Calculated properties

1. LiAlSi2O6 (C222), neutral Al interstitial, 40-atom cell: GAM net spin magnetic moment per cell 1 μB, maximum local spin moment 0.106 μB
2. MgCd7Se4Te4 (#156): TASK calculated largest E_g near the Fermi energy 1.521 eV, calculated energy of the lowest unoccupied state relative to the highest occupied state 1.521 eV
3. InGa2Al5N8 (#21): r2SCAN meta-GGA cell parameter a 8.958 angstrom, b 8.967 angstrom, unit cell dimension c 4.474 angstrom
4. V4GaC2 (#63), Ga-site In, on 1 of 6 sublattice sites: HSE06 hybrid DFT density of states within about 0.4 eV of the Fermi energy 0.431 states/eV per atom
5. Au5Cu (Cmmm), (100) surface, 9.8 Å film: DFT (PBEsol) surface energy 1.3 J m-2
6. Hf2PtS2Se4 (#8): r2SCAN+D3(BJ) (remark: doubtful) directionally averaged hole effective mass (harmonic mean) 0.420 m_0
7. HfSn3S2Se6 (#10): r2SCAN+rVV10 calculated energy of the lowest unoccupied state relative to the highest occupied state 0.000 eV
8. VCoSi (#189), neutral vacant Si site (next to 3 Co and 6 V), relative to the pure elements, supercell of 27 atoms: DFT-LDA (remark: doubtful: it includes the strain energy of another functional's geometry) defect formation energy 4.0 eV
9. La3Mn2Sb3O14 (R-3m), Cu substituting for Mn (8-fold site), 1 in 4: r2SCAN meta-GGA energy of substitution 2.9 eV
10. YNi2In(11-20) surface (#166), 4.4 Å slab: DFT (PBEsol) surface energy 1.2 J m-2
11. Zr2IrCo (#123), Zr-site Ti, on 1 of 16 sublattice sites: DFT (PBEsol) (remark: not the ground state) energy of substitution 0.1 eV
12. Ca3Pt4Ga2 (#12): DFT (PBEsol) lowest q = 0 optical phonon frequency ν_opt (minus sign if imaginary) 53.84 1/cm
13. Sc2GaF9 (P-3m1): r2SCAN meta-GGA θ_D from elastic constants 541.3 K
14. TaIrCo (P63/mmc), (10-10) surface, 14.6 Å film: r2SCAN meta-GGA density of states within about 0.2 eV of the Fermi energy 0.695 states/eV per atom
15. CsRbHgF6 (#156), neutral Rb self-interstitial, supercell of 27 atoms: r2SCAN meta-GGA maximum host-atom displacement Δr_max 0.609 angstrom
16. NiCuSn2 (#51), neutral vacant Ni site, relative to the pure elements, supercell of 32 atoms: HSE06 hybrid DFT (remark: doubtful: it includes the strain energy of another functional's geometry) defect formation energy 0.5 eV